Compound, Case, Theory, Remark, "Infrared intensity (per cell, summed over both in-plane directions) [km/mol]"
α-cristobalite SiO₂(101) surface with 4.9 single silanol groups per nm², "band of the O-H stretch of weakly hydrogen-bonded OH bonded to Si (the lower in wavenumber of 2 such; 4 modes per cell) at the reacting site before the step O-H* + MoOCl4 → O-MoOCl3* + HCl, cell area 1.6 nm²", DFT (PBEsol), "not checked against measurements; rough, from few k-points", 2100